First-principles data

trigonal AlAs3Ga2 (P3m1) (+2.4% equibiaxial strain in (0001)) was studied in GFN1-xTB (tight binding), where its strain-induced change in total energy equals 10.03 meV atom⁻¹ and its average in-plane stress (tensile positive) equals 2.740 GPa.